* bare m-HfO$_{2}$(-111) surface, surface Hf atom (bonded to 6 O, and to N of the adsorbate; 0.9 Å below the adsorbate-free surface's top heavy atom) beside the adsorbed product of the step SiH2(NEt2)2 → SiH2(NEt2)* + NEt2*, 0.76 nm⁻² coverage: r2SCAN ΔSCF on r2SCAN+rVV10 geometries (remark: its lab check passed, but had no case like this; its calibration, in a metal, may not carry over; the product may have lower forms; less sure for a transition metal in a compound) core-level Hf 4f7/2 binding energy (from the vacuum level of the adsorbate-free surface, calibrated to one measured line) 21.88 eV